Within revPBE, Al2 Ru3 Sc1 (P-3m1, #164) (remark: doubtful: it includes the strain energy of another functional's geometry) is found to have an energy of formation of -0.59 eV/atom.

Bi1 Sb1 Te3 (P2/m, #10) was studied in PET-OMat-S+D3(BJ) (machine-learned potential) (remark: doubtful), where its energy of mixing from Bi2Te3 and Sb2Te3 in the R-3m structure equals 0.999 meV/atom.

Within DFT (LDA), molybdenum mononitride (P63/mmc, #194) is found to have a lattice constant a of 2.816 Å and a lattice constant c of 11.24 Å.

Ge3 Ni2 Pt4 (Amm2, #38) was studied in DFT-r2SCAN (remark: doubtful: it includes the strain energy of another functional's geometry), where its energy of formation equals -0.30 eV/atom.

Within DFT-PBEsol, neutral antisite Pd on the Li sublattice in H4 Li2 Pd1 (I4/mmm, #139) (28-atom host supercell) (remark: doubtful) is found to have a net spin moment of the cell of 0.199 μB and a largest spin moment on one atom of 0.078 μB.

A neutral Si vacancy defect (site 3 of 4) in C5 Si4 Sn1 (P3m1, #156) (30-atom host supercell) was studied in DFT-PBEsol, where its mean outward shift of the defect site's first shell of neighbours equals 0.340 Å and its largest shift of a host atom equals 0.395 Å.

Ca1 Cl1 F1 (P63/mmc, #194) was studied in DFT-PBEsol (remark: doubtful: it includes the strain energy of another functional's geometry), where its energy of formation equals -3.17 eV/atom.

Within DFT-PBE, a sheet of 2H-WSSe (P63mc) (2 layers) is found to have a hole mass (harmonic mean over directions) of 1.015 m_e.